| compound | case | theory | bond distance between Ca and the ligand's phenolic O [Å] | bond length from Ca to the ligand's phenolic OH [Å] | minimum Ca–O(H2O) bond distance [Å] | longest Ca–OH2 bond length [Å] |
|---|---|---|---|---|---|---|
| aqueous [Ca(C6H5O2)(H2O)5]⁺ | pentagonal bipyramidal, singlet, ligand bound by 1 phenolic O and 1 phenolic OH, protonated at coordinated phenolic O; ligand, in any protonation state: catecholate | B3LYP-D4/C-PCM with no outer waters | 2.318 | 2.453 | 2.394 | 2.474 |